Calculated properties

With HSE, we obtain for nitrogen replacing oxygen paired with lanthanum replacing zirconium in monoclinic zirconia (P21/c) (charge +1, spin 1/2, on the O site with 3 Zr at a mean 2.09 Å, about C1 symmetry, nucleus: Zr with 7 O at 2.06 to 2.33 Å, 3.22 Å from the atom with the most spin) (remark: the isotropic part is numerically unsure by about 3 MHz; the isotropic part lacks core polarization) a ⁹¹Zr hyperfine interaction tensor eigenvalue closest to zero of -11.0 MHz, an intermediate-magnitude principal value of the ⁹¹Zr hyperfine tensor of -11.1 MHz and a ⁹¹Zr principal hyperfine coupling constant of largest magnitude of -16.7 MHz. Calculations on tungsten replacing hafnium paired with lanthanum replacing zirconium in ordered Hf0.5Zr0.5O2 (Pc) (polar orthorhombic phase, Hf and Zr in alternate (001) planes, charge 0, spin 1/2, about C1 symmetry, nucleus: Zr with 7 O at 2.03 to 2.26 Å, 3.48 Å from the atom with the most spin) with HSE (remark: hardly checked against measurements for such a metal; the isotropic part is numerically unsure by about 3 MHz; the isotropic part lacks core polarization) yield a ⁹¹Zr hyperfine interaction tensor eigenvalue closest to zero of -8.11 MHz, an intermediate-magnitude principal value of the ⁹¹Zr hyperfine tensor of -8.87 MHz and a ⁹¹Zr principal hyperfine coupling constant of largest magnitude of -9.77 MHz.